First-principles data

an isolated pair of neutral Sn and Ir atoms, lowest electronic state found, relative to the separate atoms
functional: scalar-relativistic PBE0
remark: not checked against measurements; lacks spin-orbit coupling, which matters here
interaction potential at an internuclear distance of 1.1 Å: 193.7 eV
interaction potential at an internuclear distance of 1.2 Å: 124.8 eV
interaction potential at an internuclear distance of 1.3 Å: 80.54 eV
interaction potential at an internuclear distance of 1.4 Å: 51.01 eV
interaction potential at an internuclear distance of 1.5 Å: 31.65 eV
interaction potential at an internuclear distance of 1.6 Å: 18.98 eV

disilicon dinitride oxide (space group No. 36), silicon vacancy defect, net spin 0 μB at charge 0 and 1 μB at charge -1, in a metastable form at charge -1
functional: r²SCAN
remark: one charge is never the lowest (negative U); this method missed its lab check
charge-state transition level (0/-1) referenced to the VBM: 2.57 eV
charge-state transition level (0/-1) under the CBM: 3.06 eV

amorphous In-Ga-Zn-O (In:Ga:Zn = 2:1:2), O atom (of a hydroxyl; neighbours Ga at 2.02 Å (which has 5 O), Ga at 2.02 Å (5 O), Zn at 2.29 Å (5 O); H at 0.971 Å; 0.97 Å from the defect) at interstitial H (charge -1; as a hydroxyl; nearest metals Ga at 2.5 Å, Ga at 2.6 Å, Zn at 2.7 Å, Zn at 2.7 Å and Zn at 3.0 Å)
functional: HSE06 ΔSCF on r2SCAN geometries
remark: a learned potential made the glass; it may ionize in a larger cell; metals trap two of the electrons, and in HSE06 such forms are almost never as stable as charge +1; includes a lasting rearrangement of the glass; without the cell's charged background, about 0.2 eV higher per unit of positive charge
O 1s chemical shift in binding energy, referenced to the average of all O sites in the defect-free film: 1.37 eV

HCl(ads) on clean Cu(100), coverage 0.99 per nm², intact
functional: vdW-DF2
remark: the same calculation in r2SCAN+rVV10 missed its lab check; at best metastable, as a reacted form is lower in r2SCAN+rVV10
electronic adsorption energy ΔE$_{ads}$, exothermic negative: -0.17 eV

Al2O3/SiO2 on Si(001), Si atom (bonded to 4 O at 1.59 to 1.70 Å; 2.4 Å into the amorphous SiO2 from the Si/SiO2 interface at the channel's upper face) in a stack
functional: r2SCAN ΔSCF on HSE06 geometries
remark: atoms' shifts narrowly missed their lab check; one small model of the interface; the frozen core made Si's shifts 12% too large in test molecules; includes this model's interface dipole
silicon 2p binding energy minus its average over the interior of the Si layer: 4.19 eV

AlMe2Cl adsorbed on bare RuO2(110), coverage 0.85 per nm², reacted: split into AlCH3Cl (on O and Ru) and CH3 (on O), 1 Al-C bond opened
functional: vdW-DF2
remark: the same calculation in r2SCAN+rVV10 missed its lab check; counts from the monomer, though the vapour can be largely dimers; other products may be lower
reactive chemisorption energy, gas-phase reference (negative = exothermic): -3.56 eV

rutile tin(IV) oxide, scandium substitutional on tin
functional: DD-RSH-CAM
remark: less sure for a partly filled d or f shell; a lower state may be missing; the carriers may be the host's own; a charge may not be stable; the host's gap may be too wide; this method missed its lab check
charge-state transition level (+1/0) referenced to the VBM: 1.09 eV
charge-state transition level (+1/0) under the CBM: 3.05 eV

the reaction CHCHO* → C2H2* + O* on Mo(111)
functional: r2SCAN+rVV10//rev-vdW-DF2
remark: not checked against measurements
energy change of the surface reaction, each species adsorbed on its own: -1.38 eV

amorphous TiO2 with 4.1 OH per nm², reaction C4H12NSi* + H2O → C4H13NOSi + H* at a full inhibitor layer of bis(dimethylamino)dimethylsilane (bound by SiMe2(NMe2)2 + H* → SiC4H12N* + C2H7N; 2.0 per nm²), 1.46 nm² cell
functional: optB88-vdW//r2SCAN+rVV10
remark: r2SCAN+rVV10 missed its lab check on layers' densities and losses; one patch of a glass that a learned potential made
activation energy from the adsorbed state: 1.07 eV
transition-state energy relative to the separated reactants: 0.40 eV
reaction energy to the adsorbed products, relative to the separated reactants: -0.35 eV
energy of the separated products relative to the separated reactants: 1.24 eV
byproduct desorption energy, E$_{des}$: 1.59 eV

H-covered Si(001)-2×1, strained by +3.0% in its plane, reaction SiH2(g) + H* → SiH3* (insertion in a surface bond) at a surface Si atom, 2.51 nm² cell
functional: r2SCAN+rVV10
remark: not checked against measurements; no saddle was found
activation barrier from the start of the path: 0.00 eV

an isolated pair of neutral Sc and Tc atoms, lowest electronic state found, relative to the separate atoms
functional: scalar-relativistic MP2
remark: not checked against measurements
interaction potential at an internuclear distance of 0.9 Å: 172.8 eV
interaction potential at an internuclear distance of 1 Å: 101.7 eV
interaction potential at an internuclear distance of 1.1 Å: 59.83 eV
interaction potential at an internuclear distance of 1.2 Å: 34.01 eV
interaction potential at an internuclear distance of 2 Å: -3.102 eV

clean (110)-oriented NiAl surface, Si atom (bonded to H and N, and to 2 Ni of the surface) of intact adsorbed SiH3(NMe2), coverage 1.08 per nm²
functional: r2SCAN ΔSCF on r2SCAN+rVV10 geometries
remark: not checked against measurements
core-level Si 2p3/2 binding-energy shift (relative to Si bonded to 3 H and N in gaseous SiH3(NMe2), after adding the adsorbate-free surface's work function): -1.19 eV
initial-state part of the Si 2p3/2 shift (relative to Si bonded to 3 H and N in gaseous SiH3(NMe2), after adding the adsorbate-free surface's work function): 2.00 eV
final-state (screening) part of the Si 2p3/2 shift (relative to Si bonded to 3 H and N in gaseous SiH3(NMe2), after adding the adsorbate-free surface's work function): -3.19 eV

bare monoclinic HfO2(-111), ligand transfer O* + Hhfac → O-H* + hfac*, which hands hfac to a top Hf atom (originally bonded to 6 O), 1.31 nm² cell
functional: r2SCAN+rVV10
ZPVE correction to the adsorption energy before reaction: -0.01 eV
difference in zero-point vibrational energy between the product and the separated reactants: 0.00 eV

2H-MoS$_2$:Nb (P63/mmc, [Nb] = 3.7×10²⁰ cm⁻³, 2% of Mo sites), bulk layered crystal, periodic array of neutral dopants, at the undoped r2SCAN+rVV10 lattice, no spin-orbit coupling
functional: LAK on r2SCAN+rVV10 geometries
remark: not checked against measurements
cell volume times rms matrix element of the dopant potential between valence states separated by 0.46 Å⁻¹ and lying 0.31 eV from the band edge: 110 eV Å³

freestanding ($\bar{1}$11)-oriented monoclinic Hf$_{0.5}$Zr$_{0.5}$O$_2$ (P21/c) thin film with a thickness of 5 cation layers, Hf and Zr in alternate planes, with 5 H2O taken up on each face per 44 Å² cell
functional: one-shot HSE06 on r2SCAN+rVV10 orbitals and geometries
remark: not checked against measurements; some molecules are loosely bound and turn easily; sensitive to the arrangement of H; the k-mesh can miss a band edge
bulk-referenced EA on the higher-vacuum-level side of the slab: 1.22 eV
E$_{vac}$ − E$_{CBM}$(bulk) at the face with the lower vacuum level: 1.13 eV

gas-phase reaction Y(NiPr2)3 → Y(NHiPr)(NiPr2)2 + propene
functional: ωB97M-V//PBE0-D3(BJ)
remark: not checked against measurements
ΔrH(298 K): 81.2 kJ/mol
free energy change ΔG for the reaction at 298 K, 1 bar: 20 kJ/mol
free energy change ΔG for the reaction at 500 K, 1 bar: -22 kJ/mol
free energy change ΔG for the reaction at 700 K, 1 bar: -63 kJ/mol